Within DFT (PBEsol), a neutral gold-on-silver antisite defect (Au_Ag) in AgAuMg2 in P4/mmm, tetragonal (supercell size: 32 atoms) is found to have a DOS within ~0.4 eV of EF of 0.281 states/eV per atom.
B7CCr2Fe4Mg2 in C2/m, monoclinic (large pair separation) was studied in DFT (PBEsol), where its DOS within ~0.4 eV of EF equals 0.527 states/eV per atom, its spin polarization ratio near the Fermi energy equals -10.68 %, its net magnetic moment of the simulation cell (spin only) equals 8.068 μ_B, its maximum local spin moment equals 1.100 μ_B and its energy of the pair relative to the two isolated defects equals -0.008 eV.
Al3NiRhRu in P4mm, tetragonal was studied in WC, where its DOS within ~0.4 eV of EF equals 0.319 states/eV per atom.
Within AM05, MoSi4TiW2 in Pmm2, orthorhombic is found to have a DOS within ~0.4 eV of EF of 0.523 states/eV per atom.
A neutral La vacancy (site 2 of 3) in La5As4Bi in R-3m (40-atom cell) was studied in r2SCAN+SOC, where its DOS within ~0.4 eV of EF equals 0.281 states/eV per atom.
Within r2SCAN+SOC, a substitutional lead impurity at the aluminum site (Pb_Al) in Al2LaPt3 in P6/mmm, hexagonal (1 in every 12 substituted) is found to have a DOS within ~0.4 eV of EF of 0.366 states/eV per atom.
Au substituting for Pd in SrCa2Pd2 in P4/mbm (1 in 12) was studied in SCAN+rVV10, where its DOS within ~0.4 eV of EF equals 0.417 states/eV per atom.
La3YCo2In2 in Cm was studied in r2SCAN meta-GGA, where its DOS within ~0.4 eV of EF equals 0.667 states/eV per atom and its formation energy referenced to the Cmcm phases of La2CoIn and Y2CoIn equals -5.408 meV per atom.
Within DFT (PBEsol), CoNiPdPt3Si6 in Pm, monoclinic is found to have a DOS within ~0.4 eV of EF of 0.166 states/eV per atom, a G_VRH of 74.26 GPa, a VRH Young's modulus of 198.0 GPa, a highest zone-center phonon frequency of the computed cell of 410.3 cm-1, a Hill-averaged Poisson ratio of 0.333 and a longitudinal acoustic velocity (polycrystalline average) of 5.385 km/s.
A neutral V vacancy (8-fold site) in V3Pd2 in I4/mmm (25-atom cell) was studied in HSE06 hybrid DFT, where its DOS within ~0.4 eV of EF equals 0.590 states/eV per atom.
A neutral Bi-on-Sc antisite (next to 2 Bi, 1 Se and 3 Te) in Sc4BiTe2Se in P2/m (32-atom cell) was studied in r2SCAN+SOC, where its DOS within ~0.4 eV of EF equals 0.533 states/eV per atom.
AsN2SZr4 in P-6m2, hexagonal was studied in r2SCAN meta-GGA, where its DOS within ~0.4 eV of EF equals 0.347 states/eV per atom.
A substitutional gold impurity at the rhodium site (Au_Rh) in AlRhY4 in F-43m, cubic (1 in every 4 substituted) was studied in SCAN+rVV10, where its DOS within ~0.4 eV of EF equals 0.843 states/eV per atom.
A neutral zirconium-on-zinc antisite defect (Zr_Zn) in Co2ZnZr in P4/mmm, tetragonal (supercell size: 32 atoms) was studied in HSE06 hybrid DFT, where its DOS within ~0.4 eV of EF equals 0.216 states/eV per atom.
Fe5AgGe2 in Pn-3m (far pair) was studied in optB86b-vdW, where its DOS within ~0.4 eV of EF equals 0.800 states/eV per atom, its spin polarization ratio near the Fermi energy equals -36.23 %, its net magnetic moment of the simulation cell (spin only) equals 21.68 μ_B and its maximum local spin moment equals 2.574 μ_B.
CoMoRh2 in I4/mmm, tetragonal was studied in BEEF-vdW, where its DOS within ~0.4 eV of EF equals 0.957 states/eV per atom, its spin polarization ratio near the Fermi energy equals -21.72 % and its maximum local spin moment equals 1.465 μ_B.